{"formula": "Ba3F10Np", "sg": "Cmcm", "xc": "r2SCAN meta-GGA", "energy above hull [meV/atom]": 0.0, "cohesive energy [eV/atom]": 5.54, "density [g/cm³]": 5.94, "formation energy with spin-orbit coupling [eV/atom]": -4.163}
{"formula": "PRhSe", "sg": "P213", "case": "holes", "xc": "HSE06 + spin-orbit coupling", "Seebeck coefficient at 600 K (doping 1e+18 per cm³) [μV/K]": 658, "Seebeck coefficient at 600 K (doping 1e+19 per cm³) [μV/K]": 460, "Seebeck coefficient at 600 K (doping 1e+20 per cm³) [μV/K]": 267, "Seebeck coefficient at 600 K (doping 1e+21 per cm³) [μV/K]": 102}
{"formula": "Sr3In2O5F2", "sg": "I4/mmm", "xc": "r2SCAN meta-GGA", "remark": "has imaginary modes", "electronic permittivity": 3.30, "refractive index": 1.82, "birefringence": 0.088, "reflectance below the gap": 0.084, "electronic polarisability [Å³ per formula unit]": 19.2, "highest polar longitudinal frequency [cm-1]": 732}
{"formula": "Ba2S5W", "sg": "I4mm", "xc": "r2SCAN+rVV10", "isochoric specific heat at 298 K [J/(g K)]": 0.297}
{"formula": "ZrO2", "sg": "Pca21", "case": "at 600 K", "xc": "r2SCAN meta-GGA", "lattice thermal conductivity [W/(m K)]": 4.5, "isotopically pure lattice thermal conductivity [W/(m K)]": 4.5, "lattice thermal conductivity in 100 nm grains [W/(m K)]": 3.8, "lattice thermal diffusivity [mm²/s]": 1.3, "isochoric heat capacity [MJ/(m³ K)]": 3.36, "heat capacity weighted anharmonic linewidth percent of frequency": 4.2}
{"formula": "Cu2P2Zr", "sg": "P-3m1", "xc": "r2SCAN + spin-orbit coupling", "remark": "The undoped crystal's own electrons and holes change the coefficient by 10 μV/K or more up to 10²¹ per cm³ at 300 K, up to 10²¹ at 600 K and up to 10²¹ at 900 K, and the second set's often at heavier doping and lower temperature too. Those values, of which some even have their sign reversed, hang on the overlap, and on giving electrons and holes the same relaxation time. r2SCAN can close a real gap. HSE06 gives these bands no gap", "undoped Seebeck coefficient with scattering by density of states (300 K) [μV/K]": 2, "undoped Seebeck coefficient with scattering by density of states (600 K) [μV/K]": 7, "undoped Seebeck coefficient with scattering by density of states (900 K) [μV/K]": 12}
{"formula": "As2SnZn", "sg": "P-4m2", "xc": "HSE06 + spin-orbit coupling", "undoped Seebeck coefficient (300 K) [μV/K]": -523, "undoped Seebeck coefficient (600 K) [μV/K]": -293, "undoped Seebeck coefficient (900 K) [μV/K]": -202}
{"formula": "Na5P3Sn", "sg": "P21/c", "xc": "r2SCAN meta-GGA", "rms displacement at 298 K (P, a) [Å]": 0.111, "rms displacement at 298 K (P, b) [Å]": 0.116, "rms displacement at 298 K (P, c) [Å]": 0.113}
{"formula": "huntite-type Al3B4ErO12", "xc": "r2SCAN meta-GGA", "remark": "without LO-TO splitting", "highest zone-center phonon [cm-1]": 1347}
{"formula": "Nb2PtS4Se2", "sg": "C2/m", "case": "calculated at 600 K", "xc": "r2SCAN+rVV10", "cubic forces at classical thermal displacements percent of harmonic": 22, "four phonon percent of heat carrying phonons scattering": 15, "tunnelling percent of conductivity": 2}
{"formula": "As2CoO7Sr", "sg": "P21/c", "case": "calculated at 600 K", "xc": "r2SCAN+U", "frequency below which heat is carried (50%) [cm-1]": 49, "frequency below which heat is carried (90%) [cm-1]": 139}
{"formula": "As4Ba3In2", "sg": "C2/m", "case": "calculated at 300 K", "xc": "r2SCAN+rVV10", "lattice thermal conductivity within one 100 nm grain (a) [W/(m K)]": 0.70, "lattice thermal conductivity within one 100 nm grain (b) [W/(m K)]": 2.1, "lattice thermal conductivity within one 100 nm grain (c) [W/(m K)]": 0.74}
{"formula": "kesterite Cu2MgSe4Sn", "case": "mobile electrons", "xc": "r2SCAN + spin-orbit coupling", "remark": "The undoped crystal's own electrons and holes change the coefficient by 10 μV/K or more up to 10¹⁸ per cm³ at 600 K and up to 10¹⁹ at 900 K, and the second set's often at heavier doping and lower temperature too. Those values hang on the gap, and on giving electrons and holes the same relaxation time. r2SCAN usually makes a gap too narrow. HSE06 gives these bands a gap of 0.93 eV", "Seebeck coefficient at 300 K (doping 1e+18 per cm³) [μV/K]": -174, "Seebeck coefficient at 300 K (doping 1e+19 per cm³) [μV/K]": -67, "Seebeck coefficient at 300 K (doping 1e+20 per cm³) [μV/K]": -62}
{"formula": "Ga2Te5", "sg": "Cc", "case": "holes", "xc": "r2SCAN + spin-orbit coupling", "remark": "The undoped crystal's own electrons and holes change the coefficient by 10 μV/K or more up to 10¹⁹ per cm³ at 900 K, and the second set's often at heavier doping and lower temperature too. Those values hang on the gap, and on giving electrons and holes the same relaxation time. r2SCAN usually makes a gap too narrow. HSE06 gives these bands a gap of 1.11 eV", "Seebeck coefficient at 600 K (doping 1e+18 per cm³) [μV/K]": 672, "Seebeck coefficient at 600 K (doping 1e+19 per cm³) [μV/K]": 478, "Seebeck coefficient at 600 K (doping 1e+20 per cm³) [μV/K]": 284, "Seebeck coefficient at 600 K (doping 1e+21 per cm³) [μV/K]": 99}
{"formula": "BeSO4", "sg": "I-4", "xc": "r2SCAN meta-GGA", "isochoric specific heat at 298 K [J/(g K)]": 0.793}
{"formula": "F12PdSb2", "sg": "P-1", "xc": "r2SCAN + spin-orbit coupling", "remark": "The undoped crystal's own electrons and holes change the coefficient by 10 μV/K or more up to 10¹⁹ per cm³ at 600 K and up to 10²⁰ at 900 K, and the second set's often at heavier doping and lower temperature too. Those values, of which some even have their sign reversed, hang on the gap, and on giving electrons and holes the same relaxation time. r2SCAN usually makes a gap too narrow. HSE06 gives these bands a gap of 2.87 eV; The holes are so heavy that they may hop rather than move in bands, which the calculation assumes", "undoped carriers of each sign (600 K) [per cm³]": 6.7e+17, "undoped carriers of each sign (900 K) [per cm³]": 1.4e+19}